DFT-r2SCAN run on a-InGaZnO₄, O atom (bonded to 1 In, 1 Ga and 1 Zn; 3.21 Å from the defect) at interstitial H (charge +1; as a hydroxyl; nearest metals Zn at 2.4 Å, Zn at 2.5 Å, Zn at 2.6 Å, In at 2.7 Å and Zn at 2.9 Å) (remark: such values missed their lab check; a learned potential made the glass; includes a lasting rearrangement of the glass; the sign means little, as η is near 1) finished: quadrupole coupling C_Q of ¹⁷O = -2.70 MHz, field-gradient asymmetry η = 0.92